Calculated properties

Compound; Space group; Case; Theory; Total net spin on calcium atoms [electrons]; Total net spin on iron atoms [electrons]; Total net spin on gallium atoms [electrons]; Total net spin on oxygen atoms [electrons]
β-gallium oxide; C2/m; Ca_Ga–Fe_Ga pair, charge -1, spin 5/2, on the Ga site with 6 O at a mean 2.00 Å and the Ga site with 6 O at a mean 2.00 Å, about C1 symmetry; PBEsol on HSE06 geometries; 0.00; 4.02; 0.07; 0.90